O interstitial near the m-HfO$_{2}$(001)/a-SiO$_{2}$ interface, 0.1 Å into the amorphous SiO2 from interface 2, bonded to 2 Si at charge 0, bonded to 2 Si at charge -2 by HSE (remark: one site in one model; a metastable level; the defect moves or rebonds away from this site; its depth differs with its charge; this method missed its lab check; includes rebonding) => optical level for charge -1 to 0, above the valence-band maximum of monoclinic HfO$_{2}$ 0.41 eV, Franck-Condon relaxation energy in charge state 0 after the vertical transition from -1 1.84 eV, offset ΔQ of the potential energy minima in the configuration coordinate diagram, 0/-1 7.5 amu^½ Å